DFT results

crystal & symmetry & functional & result \\
\hline
AgTaO$_2$(SeO$_3$) & Pbcm & DFT-r2SCAN & field gradient Vzz (Se) -34.9 ×10²¹ V/m²; field gradient's asymmetry (Se) 0.14 \\
SrSi$_6$ & Cmcm & DFT-r2SCAN & field gradient Vzz (Sr) 2.77 ×10²¹ V/m²; field gradient's asymmetry (Sr) 0.39; quadrupole coupling size (Sr) 20.4 MHz; highest NQR line (Sr) 3.36 MHz \\
Ir$_2$CuAl$_8$ & Immm & DFT-r2SCAN & field gradient Vzz (Cu) -2.22 ×10²¹ V/m²; field gradient's asymmetry (Cu) 0.91; quadrupole coupling size (Cu) 11.8 MHz; highest NQR line (Cu) 6.67 MHz \\
Y$_3$In$_3$TiS$_8$ & R-3m & r2SCAN+rVV10 & field gradient Vzz (Ti) -0.85 ×10²¹ V/m²; field gradient's asymmetry (Ti) 0.00; quadrupole coupling size (Ti) 5.05 MHz; highest NQR line (Ti) 1.08 MHz \\
CoRuAsO$_6$ & P-31c & r2SCAN+U & field gradient Vzz (Co) 8.77 ×10²¹ V/m²; field gradient's asymmetry (Co) 0.31; quadrupole coupling size (Co) 89.0 MHz; highest NQR line (Co) 18.9 MHz; field gradient Vzz (Ru) 3.44 ×10²¹ V/m²; field gradient's asymmetry (Ru) 0.10 \\
Eu$_2$SnS$_4$ & Pbam & r2SCAN+rVV10 & field gradient Vzz (Eu) -8.55 ×10²¹ V/m²; field gradient's asymmetry (Eu) 0.36; quadrupole coupling size (Eu) 187 MHz; highest NQR line (Eu) 54.7 MHz; field gradient Vzz (Sn) -10.4 ×10²¹ V/m²; field gradient's asymmetry (Sn) 0.31 \\
TaCo2B3 & Pnma & DFT-r2SCAN & field gradient Vzz (Ta) -5.18 ×10²¹ V/m²; field gradient's asymmetry (Ta) 0.65; quadrupole coupling size (Ta) 397 MHz; highest NQR line (Ta) 81.2 MHz \\
BaIrF$_6$ & R-3 & DFT-r2SCAN & field gradient Vzz (Ba) -4.75 ×10²¹ V/m²; field gradient's asymmetry (Ba) 0.51; quadrupole coupling size (Ba) 27.1 MHz; highest NQR line (Ba) 14.1 MHz; field gradient Vzz (F) 17.4 ×10²¹ V/m²; field gradient's asymmetry (F) 0.20 \\
CsSb(SO$_4$)F$_2$ & Pna2$_1$ & DFT-r2SCAN & field gradient Vzz (Cs) 3.63 ×10²¹ V/m²; field gradient's asymmetry (Cs) 0.43; quadrupole coupling size (Cs) 0.301 MHz; highest NQR line (Cs) 0.063 MHz; field gradient Vzz (Sb) -38.2 ×10²¹ V/m²; field gradient's asymmetry (Sb) 0.24 \\
FrNaFe$_2$Cl$_8$ & C2/m & r2SCAN+U+rVV10 & field gradient Vzz (Fe) -1.53 ×10²¹ V/m²; field gradient's asymmetry (Fe) 0.41 \\
RhCu$_2$Zn$_4$ & Cmmm & DFT-r2SCAN & field gradient Vzz (Rh) -5.31 ×10²¹ V/m²; field gradient's asymmetry (Rh) 0.32; field gradient Vzz (Cu) 3.13 ×10²¹ V/m²; field gradient's asymmetry (Cu) 0.25; quadrupole coupling size (Cu) 16.7 MHz; highest NQR line (Cu) 8.42 MHz \\
La$_2$ZrPt$_3$Si$_4$ & P-4m2 & DFT-r2SCAN & field gradient Vzz (La) 4.40 ×10²¹ V/m²; field gradient's asymmetry (La) 0.60; quadrupole coupling size (La) 21.9 MHz; highest NQR line (La) 4.52 MHz; field gradient Vzz (Zr) 1.82 ×10²¹ V/m²; field gradient's asymmetry (Zr) 0.00 \\